When SiCl2 adsorbed on OH-terminated amorphous HfO2 (6.7 OH nm⁻²) (0.84 intact molecules per nm²) is calculated with HSE06-D3//r²SCAN+rVV10 (remark: not checked against measurements; one small patch, and a learned potential made the glass; a bond of the surface opens), the energy of adsorption, negative when adsorption is favorable is -2.21 eV.
We ran RPBE-D3//r²SCAN+rVV10 on atomic H adsorbed on bare Si0.5Ge0.5(100), with buckled dimers (p(2×2)) (coverage 0.82 per nm²) (remark: the same calculation in r2SCAN+rVV10 missed its lab check; one random arrangement of the alloy) and found that its energy of adsorption, negative when adsorption is favorable is -2.75 eV and its ΔE_ads relative to ½ H2(g) is -0.47 eV.
We ran r²SCAN+rVV10 on HfF4 adsorbed on bare W(110) (coverage 0.88 per nm², intact) (remark: this method missed its lab check) and found that its energy of adsorption, negative when adsorption is favorable is -2.18 eV.
We ran HSE06-D3//r²SCAN+rVV10 on atomic N adsorbed on diamond(100)-(2×1), with one H on each dimer atom (coverage 0.99 per nm²) (remark: not checked against measurements; at best metastable, as a reacted form is lower in r2SCAN+rVV10) and found that its energy of adsorption, negative when adsorption is favorable is -0.08 eV and its ΔE_ads relative to ½ N2(g) is 4.83 eV.
When adsorbed Co(CO)3(NO) on unpassivated Ge(100) with a p(2×2) buckled-dimer reconstruction (0.78 intact molecules per nm²) is calculated with RPBE-D3//r²SCAN+rVV10 (remark: the same calculation in r2SCAN+rVV10 missed its lab check), the energy of adsorption, negative when adsorption is favorable is -0.59 eV.
When Zr(NMe2)4 adsorbed on bare Rh(111) (1.01 intact molecules per nm²) is calculated with rev-vdW-DF2 (remark: the same calculation in r2SCAN+rVV10 missed its lab check), the energy of adsorption, negative when adsorption is favorable is -3.48 eV.
We ran rev-vdW-DF2//r²SCAN+rVV10 on tBuNH2 adsorbed on amorphous SiO2 with 4.1 OH per nm² (coverage 0.69 per nm², intact) (remark: the same calculation in r2SCAN+rVV10 missed its lab check; one small patch, and a learned potential made the glass; the surface is metastable, as it has a lower form; at best metastable, as a reacted form is lower in r2SCAN+rVV10) and found that its energy of adsorption, negative when adsorption is favorable is -1.22 eV.
When TiBr4(ads) on Si-terminated TiSi2(111), C54 phase is calculated with optB88-vdW//rev-vdW-DF2 (remark: the same calculation in rev-vdW-DF2 missed its lab check; some starts fell apart, so it may be short-lived), the Ead (negative = bound) is -0.98 eV and the ΔEf (vs. Ti(s), HBr(g), H2(g)) is -6.14 eV.
We ran rev-vdW-DF2 on trisilylamine adsorbed on bare NiAl(110) (1.08 intact molecules per nm²) (remark: the same calculation in r2SCAN+rVV10 missed its lab check; at best metastable, as a reacted form is lower in r2SCAN+rVV10) and found that its energy of adsorption, negative when adsorption is favorable is -0.52 eV.
We ran RPBE-D3//r²SCAN+rVV10 on benzotriazole adsorbed on bare α-MoO3(010) (0.77 intact molecules per nm²) (remark: the gap nearly closes, so it's sensitive to the cell and method) and found that its energy of adsorption, negative when adsorption is favorable is -0.43 eV.
We ran RPA@PBEsol//r²SCAN+rVV10 on MoOCl4 adsorbate on a clean TiO2(101) substrate (anatase phase) (0.86 intact molecules per nm²) (remark: not checked against measurements; partly dissociated, with a bond stretched by over 18%; at best metastable, as a reacted form is lower in r2SCAN+rVV10) and found that its energy of adsorption, negative when adsorption is favorable is -1.41 eV.
We ran RPBE//rev-vdW-DF2 on CHCOH adsorbed on Ru(10-11) (remark: the same calculation in rev-vdW-DF2 missed its lab check) and found that its Ead (negative = bound) is -3.06 eV and its energy of formation from CH4(g), H2O(g) and H2(g) is 2.58 eV.